a substitutional chlorine impurity (Cl_O) in amorphous In2O3 (Fermi level at the conduction band minimum, against ½Cl2 and ½O2) was studied in DD-PBE0 (remark: a learned potential made the glass; not checked against measurements; some sites trap no further electrons), where its σ(E_f) over sites, q = +1 equals 0.51 eV.

an O vacancy occupied by a single H atom in amorphous In-Ga-Zn-O (In:Ga:Zn = 1:1:4) (Fermi level at the conduction band minimum, against ½O2 and ½H2) was studied in HISS (remark: a learned potential made the glass; not checked against measurements; some of its traps are shallow in r2SCAN, and may ionise in a larger cell), where its σ(E_f) over sites, q = -1 equals 0.50 eV.

substitutional F on the O site in amorphous In-Zn-O (In:Zn = 1:2) (Fermi level at the conduction band minimum, against ½F2 and ½O2) was studied in HISS (remark: a learned potential made the glass; not checked against measurements; the sites that gave a value needn't be typical; some sites trap no further electrons; some of its traps are shallow in r2SCAN, and may ionise in a larger cell), where its σ(E_f) over sites, q = -1 equals 0.69 eV.

hydrogen interstitial (H_i) in a-In-Ga-Zn-O with In:Ga:Zn = 5:1:6 (Fermi level at the conduction band minimum, against ½H2) was studied in HSE (remark: a learned potential made the glass; not checked against measurements; some of its traps are shallow in r2SCAN, and may ionise in a larger cell), where its σ(E_f) over sites, q = -1 equals 0.43 eV.

interstitial O in amorphous InGaZnO4 of low density (4.75 g/cm³) (Fermi level at the conduction band minimum, against ½O2) was studied in r²SCAN (remark: a learned potential made the glass; not checked against measurements, and a related check on crystals missed), where its σ(E_f) over sites, q = 0 equals 0.19 eV and its σ(E_f) over sites, q = -2 equals 0.27 eV.

Within HSE, interstitial O in amorphous In-Ga-Zn oxide (In:Ga:Zn = 10:1:1) (Fermi level at the conduction band minimum, against ½O2) (remark: a learned potential made the glass; not checked against measurements, and a related check on crystals missed) is found to have a σ(E_f) over sites, q = 0 of 0.18 eV and a σ(E_f) over sites, q = -2 of 0.36 eV.

oxygen interstitial (O_i) in a-In-Ga-Zn-O with In:Ga:Zn = 1:1:2 (Fermi level at the conduction band minimum, against ½O2) was studied in r²SCAN (remark: a learned potential made the glass; not checked against measurements, and a related check on crystals missed), where its σ(E_f) over sites, q = 0 equals 0.19 eV and its σ(E_f) over sites, q = -2 equals 0.41 eV.

Within HISS, fluorine interstitial (F_i) in a-In-Ga-Zn-O with In:Ga:Zn = 2:3:1 (Fermi level at the conduction band minimum, against ½F2) (remark: a learned potential made the glass; not checked against measurements) is found to have a σ(E_f) over sites, q = -1 of 0.32 eV.